Simulation summary

crystal & system & theory & remark & result \\
\hline
oxygen-vacancy–hydrogen complex near the amorphous SiO₂/amorphous InGaZnO₄ interface (model no. 2) & in the amorphous InGaZnO₄, 0.5 Å away from interface 1 & HSE06 & one site in one model; includes a wider rearrangement of the stack; a lower structure may be missing; not checked against measurements & binding energy (positive if bound) relative to a free H atom (Fermi level at the CBM of amorphous InGaZnO4) 2.90 eV \\
C dangling bond (backed by three Si, a C adatom over a second-layer C) with added H near the interface of SiO2 on the polar faces of 4H-SiC & in a-SiO₂ 0.4 Å from interface 1, the Si-face 4H-SiC(0001)/a-SiO₂ interface & HSE06 & one site in one model; a lower structure may be missing; the defect moves or rebonds away from this site; this method missed its lab check & binding energy (positive if bound) relative to a free H atom (Fermi level at the VBM of 4H-SiC) 3.21 eV \\
N on O's site with added H near the interface of amorphous Al2O3 on amorphous InGaZnO4 & 2.5 Å into the amorphous InGaZnO4 from interface 1 & HISS & one site in one model; a nearby site is lower; a lower state of another sort isn't counted; includes a wider rearrangement of the stack; the passivant doesn't stay bonded at the defect; its depth differs with its charge; not checked against measurements & binding energy (positive if bound) relative to a free H atom (charge +2 before and after) 3.34 eV \\
Sn on In's site with added H near the interface of amorphous HfO2 on amorphous In2O3 & 3.0 Å into the amorphous In2O3 from interface 1 & HSE06 & one site in one model; includes a wider rearrangement of the stack; not checked against measurements & binding energy (positive if bound) relative to a free H atom (charge +3 before and after) 3.47 eV; binding energy (positive if bound) relative to a free H atom (charge +2 before and after) 5.28 eV; binding energy (positive if bound) relative to a free H atom (Fermi level at the VBM of amorphous In2O3) 5.54 eV; binding energy (positive if bound) relative to a free H atom (Fermi level at mid-gap of amorphous In2O3) 4.53 eV \\